Calculated properties

TiSn3S4Te2Se2 (Cm, monoclinic) by GGA-PBEsol => heat of formation -0.50 eV per atom
CsKPdF6 (F-43m, cubic) by DFT-LDA (remark: doubtful) => harmonic mean of the directional hole effective masses 9.129 m_0